Simulation summary

DFT (r2SCAN) gives TaTi2N3 (space group Amm2) a volume of 10.1 Å³ per atom.
revTPSS predicts that Mg5In (space group P-62m) has a theoretical band gap of 0.00 eV.
HSE12s gives orthorhombic Al2IrY (space group Cmcm) a density of states within about 0.2 eV of the Fermi level of 0.499 states/eV per atom.
r2SCAN+SOC predicts that tetragonal Cs2SiTe4Zn (space group I-42m) has a mean electron effective mass of 0.45 electron masses.